Computed values

Within ωB97M-V//ωB97X-D3(BJ), gaseous InH2Ph (name: dihydrido(phenyl)indium) (remark: not checked against measurements) is found to have a vertical ionization energy of 9.11 eV, an adiabatic ionization energy of 8.55 eV, a vertical electron affinity of 0.30 eV, an adiabatic electron affinity of 0.63 eV and an anion vertical detachment energy of 1.30 eV.
Within r²SCAN+rVV10, AlMe2Cl adsorbed on fluorinated wurtzite ZnO(10-10), with 11.9 F per nm² (coverage 0.75 per nm², intact) (remark: the surface is metastable, as it has a lower form; at best metastable, as a reacted form is lower in r2SCAN+rVV10; a bond of the surface opens) is found to have a shortest bond from adsorbate Cl to surface Zn of 2.39 Å, a shortest bond from adsorbate Al to surface F of 1.77 Å and a largest change in Al-Cl bond length on adsorption of 0.325 Å.